Calculated properties

## Al3PtFe2 (P4/mmm), uniaxially strained by +2% along [100]
PBEsol results
magnetic moment: 0.09 μB/atom

## manganese selenide (MnSe) (P6_3mc)
PBEsol+SOC results
remark: not the ground state
magnetic moment: 2.50 μB/atom